Simulation summary

Q: What does r2SCAN+rVV10 give for a neutral missing Ge atom (VGe) (site 2 of 2) in Zr2Ge in P31m, No. 157 (27-atom host supercell)?
A: The near-Fermi-level density of states (DOS, window half-width ≈ 0.4 eV) is 0.695 states/eV per atom.

Q: What does PET-OMat-S (machine-learned potential) give for a neutral Sb vacancy (next to 2 Ga and 2 In) in In2GaAlSb4 in P-4m2 (32-atom cell, from the pure elements)?
A: The E_f is 2.18 eV.

Task: estimate the HISS+SOC result for a Th2N2S(11-20) slab in P-3m1, No. 164 (15.9-Å-thick slab).
Answer: E_vac − E_CBM 1.70 eV

Task: estimate the DFT-LDA result for a BaGeAs(11-20) slab in P-6m2, No. 187 (9.2-Å-thick slab).
Answer: near-Fermi-level density of states (DOS, window half-width ≈ 0.2 eV) 0.375 states/eV per atom

Task: estimate the rev-vdW-DF2 result for Pd8AuSn2 in Immm (remark: doubtful: it includes the strain energy of another functional's geometry).
Answer: formation energy per atom -0.23 eV/atom

Q: What does MEAM (force field) give for NiCoMn2 in C2/m, No. 12?
A: The compression modulus is 165 GPa.

Q: What does DFT (PBEsol) give for a neutral missing Ir atom (VIr) in PdIr2Si2 in P4/mbm, No. 127 (40-atom host supercell)?
A: The near-Fermi-level density of states (DOS, window half-width ≈ 0.4 eV) is 0.348 states/eV per atom.

Q: What does r2SCAN meta-GGA give for a Cu2Au3(110) slab in I4/mmm, No. 139 (4.0-Å-thick slab) (remark: doubtful)?
A: The near-Fermi-level density of states (DOS, window half-width ≈ 0.2 eV) is 0.293 states/eV per atom.